crystal & space group & case & functional & remark & result \\
\hline
Ba$_2$Pd$_6$AlAs & R$\bar{3}$m & In$_\text{Al}$ center, substitution level 1/4 & PBEsol & - & substitution energy E$_{sub}$ 0.75 eV \\
Sc$_4$BBrCl$_4$ & C2/m & neutral V$_\text{Sc}$ center (next to 1 B and 5 Cl), 30 atoms per supercell, pure elements as reference & PBEsol & - & defect formation energy 2.04 eV \\
hexagonal GST-147 & - & Mn$_\text{Ge}$ center, substitution level 1/4 & r2SCAN+rVV10 & - & cell spin magnetic moment 4.993 μB; highest spin magnetic moment among all atomic sites 4.321 μB \\
In5GaP4Sb2 & Pm & Pb substituting for In (site 1 of 5), 1 in 10 & LDA & doubtful: it includes the strain energy of another functional's geometry & substitution energy E$_{sub}$ 1.23 eV \\
rutile ruthenium dioxide(110) surface & - & 6.3 Å slab & HSEsol & doubtful: it includes the strain energy of another functional's geometry & surface energy 1.73 J/m2 \\
MnNi3Zn2 & P-3m1 & (10-10) surface, 7.0 Å film & PBEsol & - & theoretical electronic band gap 0.00 eV \\
Ti$_3$Zr$_2$C$_2$N$_3$(100) surface & C2/m & 17.9 Å slab & r2SCAN & - & density of states N(E) averaged over approximately E$_F$ ± 0.2 eV 0.349 states/eV per atom \\
InGa$_5$P$_2$As$_4$ & Cm & neutral Ga$_\text{As}$ center (site 2 of 4), 36-atom supercell & mTASK & - & highest spin magnetic moment among all atomic sites 0.003 μB \\
RuNi2Al3 & P4/mmm & (101) surface, 11.2 Å film & HSE06 & - & workfunction 4.50 eV \\
Cu3VSe4 & P-43m & neutral H interstitial, 32-atom cell & PBEsol & - & maximum host-atom displacement 0.187 Å \\
TiPd$_{12}$Sn$_3$ & P4/mmm & neutral Sn$_\text{Pd}$ center (site 5 of 5), 32-atom supercell & r2SCAN & - & average outward relaxation of the first-neighbor shell around the defect 0.048 Å; maximum host-atom displacement 0.248 Å \\
MgScPd$_6$ & P4/mmm & neutral Mg$_\text{Sc}$ center, 32 atoms per supercell, pure elements as reference & r2SCAN & - & defect formation energy 1.68 eV \\